compound  case  functional  remark  change in work function on coating [eV]
bare Cu(100)  ordered monolayer of the alkyne C10H18 (R-C≡CH → RCC* + ½ H2, R = octyl), 3.94 molecules per nm², 1 per cell  BEEF-vdW on rev-vdW-DF2 geometries  this kind of calculation missed its lab check; such changes were mostly too negative  -1.44